Computed values

## lead zirconium titanium oxide Pb3ZrTi2O9 in Pm, -0.8% equibiaxial strain in (010)
r²SCAN results
theoretical smallest direct gap: 2.683 eV